We ran r²SCAN+rVV10 on a Si atom (in H7NSi3; bonded to 2 H and N, and to N of the surface; one of 2 alike) of reacted trisilylamine (split into H7NSi3 (on N) and 2 × H (on Al)) on bare AlN(101̄0) surface (coverage 1.08 per nm²) (remark: other products may be lower) and found that its minimum Si–H bond length is 1.47 angstrom, its distance from Si to its farthest bonded H neighbor is 1.58 angstrom, its d(Si–N) is 1.72 angstrom, its bond length between adsorbate Si and surface N is 1.71 angstrom and its z coordinate relative to the highest non-hydrogen atom of the slab without adsorbate is 1.7 angstrom.